SiBCNH3Cl5 (P21/m) by r2SCAN+rVV10 (remark: elastically unstable) -> calculated density 1.93 g cm⁻³
La2MgNi4Sn3 (P-4m2) by r2SCAN -> calculated density 7.36 g cm⁻³
PtAuSe4 (C2/m) by r2SCAN+rVV10 -> calculated density 9.51 g cm⁻³
YHf2Co9 (R-3m) by r2SCAN -> calculated density 9.96 g cm⁻³
LaRh2Sb2 (P4/nmm) by r2SCAN -> calculated density 8.96 g cm⁻³
Ba2Pd4AuIn3 (P-4m2) by r2SCAN -> calculated density 8.50 g cm⁻³
Ti4Sb2N (I4/mmm) by r2SCAN -> calculated density 6.17 g cm⁻³
Sr8ZnSn2 (C2/m) by r2SCAN -> calculated density 3.76 g cm⁻³
BaAu2GeTe2S2 (C2) by r2SCAN+rVV10 -> calculated density 6.58 g cm⁻³
Cu2SiO3 (Imm2) by r2SCAN -> calculated density 5.08 g cm⁻³
Ba(PF6)2 (P-4m2) by r2SCAN+rVV10 -> calculated density 3.21 g cm⁻³
Zn7Al (Fm-3m) by r2SCAN (remark: elastically unstable) -> calculated density 6.90 g cm⁻³